Computed values

- α-cristobalite SiO₂(101) surface with a single-silanol density of 4.9 nm⁻², reaction O-InMe2* + O3 → O-InMe(OOOMe)* (oxidant's insertion; following O-H* + InMe3 → O-InMe2* + CH4; the grafted In is bonded to one O and one OH of the surface), periodic surface cell, 1.63 nm²: rev-vdW-DF2//r2SCAN+rVV10 (remark: not checked against measurements; the surface has already gained unpaired spins) binding energy before reaction (negative if bound) -0.25 eV
- amorphous InGaZnO4 (cooled at 3 K/ps), O atom (of a hydroxyl; neighbours In at 2.08 Å (which has 6 O), In at 2.16 Å (5 O); H at 0.981 Å; 0.98 Å from the defect) at interstitial H (charge -1; as a hydroxyl; nearest metals Ga at 2.4 Å, Ga at 2.4 Å, In at 2.6 Å, In at 2.7 Å and In at 2.9 Å): r2SCAN ΔSCF (remark: a learned potential made the glass; metals trap two of the electrons, and in HSE06 such forms are almost never as stable as charge +1; without the cell's charged background, about 0.2 eV higher per unit of positive charge) O 1s XPS binding energy shift vs. the mean over O atoms in the defect-free film 0.85 eV
- MgO (Fm-3m, No. 225), Zr_Mg, most stable configuration of each charge state: DD-r2SCAN (remark: not checked against measurements) isotropic elastic dipole in charge state +2 with the Fermi level at the VBM (positive for lattice expansion) 11.6 eV
- reaction Si2H6* → 2 SiH3* on Si-terminated tetragonal MoSi2(112) precovered with 7.3 O per nm², cell cross-section 1.24 nm^2: r2SCAN+rVV10//rev-vdW-DF2 (remark: not checked against measurements; the surface itself rearranges; the layer rearranges into a lower form than its reference; the layer has a lower arrangement that the search missed; may include a further rebuilding of the surface) reaction energy with each species adsorbed separately -1.67 eV
- free-standing (010) slab of polar orthorhombic (Pca21) HfO₂ with 8 cation layers, polar c axis, bare surfaces: one-shot HSE06 on r2SCAN+rVV10 orbitals and geometries (remark: not checked against measurements; the k-mesh can miss a band edge) E_vac − E_CBM(bulk) averaged over both faces 2.30 eV
- F at the Σ9 (114)[1-10] symmetric tilt grain boundary in bcc Mo, interstitial, 1.19 solute atoms per nm²: r²SCAN nearest-neighbor F-Mo distance (shortest) 2.19 Å, Bader charge on the fluorine solute -0.82 e, dilation normal to the GB plane relative to the clean GB 0.09 Å
- bare (111) face of copper, reaction [C6H5N]H* + RuO4 → [C6H5N]ORuO2(OH)* at a full inhibitor layer of aniline (bound by aniline → C6H6N* + ½ H2; 5.4 per nm²), simulation cell cross-section 1.48 nm²: rev-vdW-DF2//r2SCAN+rVV10 (remark: not checked against measurements) ΔETS (vs. separated reactants) 0.12 eV, surface reaction barrier starting from the adsorbed state 0.66 eV, ΔE_rxn (separated reactants → adsorbed products) -1.21 eV
- CH/Ir(211), cell cross-section 1.09 nm^2: RPBE//rev-vdW-DF2 E_form per adsorbate (mean, 12.8 nm⁻², reference states CH₄(g), H₂(g)) 1.45 eV, E_form per adsorbate (mean, 14.6 nm⁻², reference states CH₄(g), H₂(g)) 1.69 eV, E_form per adsorbate (mean, 16.4 nm⁻², reference states CH₄(g), H₂(g)) 1.85 eV
- diamond cubic Si (Fd-3m, No. 227), (Sn_Si–In_Si) defect complex, charge 0, spin 1/2, about C3v symmetry, nucleus: Si with 3 Si at 2.33 to 2.35 Å and 1 In at 2.51 Å, 4.14 Å from the atom with the most spin, mean of 3 alike: HSE spin-up minus spin-down electron count in the atom's Voronoi cell 0.029 electrons, net p-electron spin within the atom's projector augmented-wave sphere 0.010 electrons, d-orbital spin population in the atom's PAW sphere 0.002 electrons
- cyclo[CH(SiI3)CHCHCHCH] adsorbed on Ni/Si-terminated NiSi(010) (axes b < a < c): optB88-vdW//rev-vdW-DF2 (remark: the same calculation in rev-vdW-DF2 missed its lab check) adsorption energy ΔE_ads (exothermic negative) -2.51 eV, ΔEf [HI(g)/SiH₄(g)/CH₄(g)/H₂(g) reference] 1.20 eV
- gaseous ZrF, name: zirconium monofluoride: ωB97X-D3(BJ) (remark: a ground state's spin is unsure) Hirshfeld atomic charge of Zr 0.25 e, Hirshfeld atomic charge of F -0.25 e, Hirshfeld spin population on the Zr atom 1.00, Hirshfeld spin population on the F atom 0.00
- water attack on cluster-modeled AlSb (Al(OH)₂(H₂O)-SbH₂) with Al-Sb bond rupture in aqueous solution, pure-water hydrolysis, 3 explicit water molecules added: PBE0-D3(BJ)/SMD//B3LYP-D4 (remark: this method missed its lab check; the metal has fewer neighbors than in many solids, so may react far more easily than its film; the metal may hold too few waters; ωB97M-V's barriers on metals are below measured ones) ΔG‡ at 25 °C (maximum rise in G from the reactants or any prior minimum) 27.1 kJ/mol, common logarithm of the transition-state theory (TST) rate per bond per second in pure water at 25 °C 8.0
- Cu2O(100) with 5.6 bridging OH per nm² (a model of copper's native oxide), inhibitor layer of butanethiol (bound by BuSH + OH* → C4H9S* + H2O), 1.43 nm² cell: r2SCAN+rVV10 (remark: this method missed its lab check on layers' densities and losses) ΔE_rxn per added molecule, 4.2 → 4.9 nm⁻² -1.28 eV, ΔE_rxn per added molecule, 4.9 → 5.6 nm⁻² -1.35 eV
- CF on Ru(0001) with one hcp-hollow O per four surface Ru atoms in a (2×2) arrangement, adsorbed as the whole molecule, 0.99 per square nanometre: RPBE (remark: not checked against measurements; at best metastable, as a reacted form is lower in r2SCAN+rVV10) adsorbate binding energy Eb (more negative = stronger binding) -4.32 eV
- Sn on P's site in free-standing monolayer phosphorene: HSE (remark: such sites, shapes and spins missed their lab check) total spin magnetization for charge state +1 0.0 μ_B, shortest Sn–P bond length, charge state +1 2.52 Å, Bader net charge on tin in charge state +1 0.94 e, total spin magnetization for charge state 0 1 μ_B, shortest Sn–P bond length, charge state 0 2.54 Å, Bader net charge on tin in charge state 0 0.82 e
- gas-phase reaction Ag(NEtMe) → AgH + MeN=CHMe: transition-state theory on ωB97M(2)//PBE0-D3(BJ) (remark: not checked against measurements) log10 of the first-order rate coefficient at the high-pressure limit, in s⁻¹, at 200 °C -3.0, log10 of the first-order rate coefficient at the high-pressure limit, in s⁻¹, at 300 °C -0.1, log10 of the first-order rate coefficient at the high-pressure limit, in s⁻¹, at 400 °C 1.9